Computed values

Formula & Case & Functional & Remark & ¹⁷O isotropic hfcc [MHz] & ¹⁷O hyperfine principal value (smallest in magnitude) [MHz] & Principal ¹⁷O HFCC (middle in magnitude) [MHz] & Principal ¹⁷O HFCC (largest in magnitude) [MHz] \\
\hline
amorphous InGaZnO4 of low density (5.53 g/cm³) & O atom (neighbours In at 2.05 Å (which has 4 O), In at 2.21 Å (5 O), In at 2.22 Å (5 O); 3.24 Å from the defect) at an O vacancy (charge +1; the missing O was bonded to 1 In, 1 Ga and 1 Zn; nearest metals Ga at 1.9 Å, In at 2.1 Å, Zn at 2.7 Å, Zn at 2.8 Å and Zn at 3.4 Å) & LAK on r2SCAN geometries & not checked against measurements; a learned potential made the glass; it may ionize in a larger cell; this form is never the stable one in HSE06 & -38.9 & -28.2 & -29.0 & -59.5 \\